Q: What does DFT-r2SCAN give for titanium monotelluride (TiTe) (I41md, No. 109)?
A: The calculated density is 6.868 g/cm3, the nearest-neighbor distance averaged over all atoms is 2.792 Å, the length of lattice vector a is 3.654 Å, the length of lattice vector c is 12.71 Å and the average Ti-site bond length (6 nearest neighbors) is 2.794 Å.